Simulation summary

compound, symmetry, theory, remark, formation energy referenced to the I4̄ phases of Ag₂CuAlTe₄ and Ag₂NiAlTe₄ [meV per atom]
Ag4CuNiAl2Te8, C2, SOGGA, doubtful: it includes the strain energy of another functional's geometry, -0.906